DFT results

Formula  Symmetry  Case  Theory  Remark  Result
a single Mg adatom on Au(100)  -  -  r²SCAN+rVV10  this method missed its lab check on metal adatoms  adatom binding energy relative to the free atom (negative = bound) -2.766 eV
F-terminated m-ZrO2(-111) (18.0 F nm⁻²)  -  reaction Zr(CH3)2* + 2 F* → Zr vacancy + ZrF2(CH3)2(g) at a top Zr atom (originally bonded to 6 F; already out on the surface, 6.4 Å from its lattice site), surface: rebuilt, cell area: 1.33 nm²  HSE06-D3(BJ)//r²SCAN+rVV10  not checked against measurements; includes a rearrangement of the surface; the surface has many rebuilt forms, and lower ones may exist; the surface is metastable, as it has a lower form  etch product desorption energy 2.14 eV
polar orthorhombic hafnia  Pca2_1, no. 29  complex formed by a fluorine-on-oxygen substitution and a fluorine-on-oxygen substitution, charge +1, spin 1/2, on the O site with 3 Hf at a mean 2.10 Å and the O site with 3 Hf at a mean 2.10 Å, about C1 symmetry, nucleus: Hf with 7 O at 2.04 to 2.27 Å, 5.8 Å from the atom with the most spin  r²SCAN on HSE06 geometries  this charge is never the stable one; the electron may be partly the host's own  Voronoi atomic spin population ρ 0.004 electrons
9-cation-layer (11-20) free-standing slab of La2O3 in the hexagonal P-3m1 phase  -  indexed with a = 3.9 Å, b = 3.9 Å, c = 6.1 Å, no adsorbates  HSE06 on r²SCAN+rVV10 geometries  not checked against measurements; the k-mesh can miss a band edge  ionisation potential averaged over the two faces 4.66 eV; E_vac − E_CBM averaged over both faces 0.86 eV; theoretical electronic band gap (counting any surface states) 3.80 eV
amorphous indium-gallium oxide (1:5 In:Ga)  -  In atom (bonded to 5 O; 3.81 Å from the defect) at an O vacancy (charge 0; the missing O was bonded to 2 In and 2 Ga; nearest metals Ga at 1.0 Å, Ga at 2.2 Å, In at 2.2 Å, In at 2.8 Å and Ga at 3.2 Å)  r2SCAN  such values missed their lab check, which had only other elements; a learned potential made the glass  ¹¹⁵In NQCC (C_Q) 159 MHz; η_Q 0.51
BaTiO3 in the perovskite structure with 4 Sr and 4 Zr substituting for Ba and Ti, respectively, per 8 f.u.  -  P1, one SQS, σ_ij = 0, pseudocubic frame with a ≤ b ≤ c  PBEsol on r²SCAN+rVV10 geometries  not checked against measurements  mean Z*_aa(Ti) 6.10 e; mean Born effective charge Z*_bb of Ti 5.89 e; mean cc component of the Born effective charge tensor of Ti 5.79 e; mean Z*_aa(Zr) 6.35 e; mean Born effective charge Z*_bb of Zr 6.32 e; mean cc component of the Born effective charge tensor of Zr 6.24 e
H migration along the Σ9 (114)[1-10] symmetrical tilt grain boundary in fcc Ir  -  -  RPBE  the same calculation in r2SCAN missed its lab check  energy of substitutional H relative to the lowest-energy H configuration there 0.79 eV; energy of the H interstitial relative to the lowest-energy H configuration there 0.00 eV
LaCl3(10-10) surface  -  ligand transfer Cl* + Sn(acac)2 → acac* + SnCl(acac), which hands acac to a top La atom (originally bonded to 8 Cl), 1.96 nm² supercell  r²SCAN+rVV10  not checked against measurements  binding energy of the reactant on the surface before reaction (negative if bound) -1.18 eV; E_rxn, isolated reactants to isolated products -0.72 eV; ΔE_rxn (separated reactants → adsorbed products, before desorption) -1.55 eV; product desorption energy 0.84 eV
amorphous gallium-zinc oxide (2:1 Ga:Zn)  -  O atom (bonded to 2 Ga and 2 Zn; 3.33 Å from the defect) at interstitial H (charge -1; as a hydroxyl; nearest metals Ga at 2.4 Å, Zn at 2.7 Å, Ga at 2.7 Å, Ga at 3.0 Å and Zn at 3.1 Å)  r2SCAN  such values missed their lab check; a learned potential made the glass; metals trap two of the electrons  oxygen-17 quadrupolar coupling C_Q 2.23 MHz; η_Q 0.15
monoclinic HfO2(001) between TaN(001) electrodes  -  O atom (bonded to 2 Hf at 1.89 to 2.12 Å and 1 Ta at 2.22 Å; 3.1 Å from the defect's centre; 2.0 Å into the monoclinic HfO2(001) from the electrode's outer plane) at Cl on O's site (2.2 Å into the monoclinic HfO2(001) from the electrode's outer plane) in a stack  PBEsol ΔSCF on r²SCAN geometries  atoms' shifts narrowly missed their lab check; one small model of the interface; the stack has a lower, rebuilt form  ΔE_B(O 1s) relative to the same atom in the defect-free system 0.48 eV; initial-state contribution to the O 1s core-level shift relative to the same atom without the defect 0.44 eV; final-state contribution to the O 1s core-level shift relative to the same atom without the defect 0.04 eV
Ge(SiH3)2(OH)–SiH3 + H3O⁺(aq) (Ge–Si acid hydrolysis, SiGe cluster model)  -  explicit solvation by 3 extra waters, 1 molar etchant, direct channel, not via an adduct  r²SCAN-D4/SMD//B3LYP-D4  this method missed its lab check; probably too high, as the hydronium must stay beside the bond; ωB97M-V's barriers for Ge and SiGe are far above those from measured etch rates  Gibbs free energy barrier at 25 °C (largest rise from the reactants or any preceding minimum) 174.4 kJ/mol; log10 of the reaction rate per bond in 1/s from the Eyring equation at 25 °C with 1 M etchant -17.8
a-Sc2O3  -  one Ne atom  PBE0-D3(BJ) on r²SCAN+rVV10 geometries  not checked against measurements; a learned potential made the glass  median lowest-site insertion energy E_ins (5 cells, free-gas reference, negative = bound) 0.99 eV